DFT results

* chalcopyrite-type zinc silicon phosphide: r2SCAN+rVV10 magnetic moment 0.0 μB per atom
* Er₂Te₄O₁₁ in #15: HSE06 (remark: 4f moments left out) magnetic moment 0.0 μB per atom
* huntite-type neodymium gallium borate: r²SCAN (remark: 4f moments left out) magnetic moment 0.0 μB per atom
* La4SnTe3 in I4/mmm: r²SCAN magnetic moment 0.0 μB per atom
* CaY₃Pt₂ in #26: r2SCAN+rVV10 magnetic moment 0.0 μB per atom
* Zr₂P₃S in #99: r2SCAN+rVV10 magnetic moment 0.0 μB per atom
* HfZr2N4 in Cmcm: r²SCAN magnetic moment 0.0 μB per atom
* Ti₂Si₂O₇ in #12: HSE06 magnetic moment 0.0 μB per atom
* SrMn₄O₈ in #12: r²SCAN magnetic moment 0.0 μB per atom
* ikunolite (Bi₄S₃) in #166: r2SCAN+rVV10 magnetic moment 0.0 μB per atom
* Ti6C5 in P-3m1: PBEsol magnetic moment 0.0 μB per atom
* Ti3PtN in R-3c: r2SCAN+rVV10 magnetic moment 0.0 μB per atom
* In₃Se₄ in #166: r²SCAN magnetic moment 0.0 μB per atom
* AgZn₂GaSe₄ in #8: r2SCAN+rVV10 magnetic moment 0.0 μB per atom
* Hf₃Sn in #194: r²SCAN magnetic moment 0.0 μB per atom
* ZnAlAsS in #25: r²SCAN magnetic moment 0.0 μB per atom
* Sb₃TeS₂ in #164: r2SCAN+rVV10 magnetic moment 0.0 μB per atom
* BaCaMgP2 in Cmc21: r²SCAN magnetic moment 0.0 μB per atom
* 1T-LiTiSe₂: r2SCAN+rVV10 (remark: the magnetic order is undecided) magnetic moment 0.2 μB per atom
* Sr₅Ti₅O₁₃ in #2: r²SCAN magnetic moment 0.2 μB per atom
* Ba₂PdZn in #160: rev-vdW-DF2 magnetic moment 0.0 μB per atom
* SrLa₂Bi₂Mg₃O₁₂ in #1: r2SCANh magnetic moment 0.0 μB per atom
* Ba3Sb2P in P-62m: HSE06 magnetic moment 0.0 μB per atom
* BiRhTe in #198: r2SCAN+rVV10 magnetic moment 0.0 μB per atom
* CeHf₇O₁₆ in #1: r²SCAN magnetic moment 0.0 μB per atom
* In4Te3 in Pnnm: PBEsol magnetic moment 0.0 μB per atom
* Dy₉B₅S₂₁ in #146: r²SCAN (remark: 4f moments left out) magnetic moment 0.0 μB per atom
* Ba₂UO₅ in #15: HSE06 magnetic moment 0.0 μB per atom
* Na₂Cu₅Si₄O₁₄ in #2: r2SCAN+U magnetic moment 0.0 μB per atom
* Na₂PtS₃ in #12: r2SCAN+rVV10 magnetic moment 0.0 μB per atom
* chalcopyrite GaAlAs₂ in #122: r²SCAN magnetic moment 0.0 μB per atom
* BaCuO2 in Cmcm: r2SCAN+U magnetic moment 0.0 μB per atom